{"compound": "D019 yttrium trialuminide", "method": "r2SCAN", "Drude plasma energy [eV]": 4.5, "r.m.s. band velocity at the Fermi level [×10⁶ m/s]": 0.68, "density of states at the Fermi level for both spins [per eV per atom]": 0.32, "electron-phonon coupling strength": 0.27, "λtr": 0.28, "λtr-weighted median phonon energy [meV]": 26}
{"compound": "Li4RhH4", "space_group": "I4/m, no. 87", "method": "r2SCAN", "Drude plasma energy [eV]": 4.0, "r.m.s. band velocity at the Fermi level [×10⁶ m/s]": 0.66, "density of states at the Fermi level for both spins [per eV per atom]": 0.13, "electron-phonon coupling strength": 0.32, "λtr": 0.34, "λtr-weighted median phonon energy [meV]": 43}
{"compound": "Ba2PtCu", "space_group": "R3m, no. 160", "method": "PBEsol + SOC", "plasma frequency along the a axis [eV]": 3.1, "plasma energy along the c axis [eV]": 3.1}
{"compound": "Sr2CuGe3", "space_group": "Fmmm, no. 69", "method": "r2SCAN", "Drude plasma energy [eV]": 1.7, "r.m.s. band velocity at the Fermi level [×10⁶ m/s]": 0.48, "density of states at the Fermi level for both spins [per eV per atom]": 0.12, "electron-phonon coupling strength": 0.13, "λtr": 0.14, "λtr-weighted median phonon energy [meV]": 13}